Computed values

Ag2HgSnSe4 (space group I-42m) by r2SCAN => lowest optical phonon at the zone centre (negative if imaginary) 17.73 cm⁻¹
MnZn2CoSe4 (space group P-42m), +0.75% uniaxial strain along [001] by TM => net magnetic moment 1.00 μB/atom
W2Ru (space group Cmmm) by HSE06 => volume 15.1 Å³/atom
Cs2AgBr (space group P4/mmm) by PBEsol => hole mass (harmonic mean over directions) 0.308 m_e, shear modulus (Hill average) 8.08 GPa, Young's modulus (Hill average) 19.95 GPa, elastic constant C11 21.89 GPa, elastic constant C12 7.45 GPa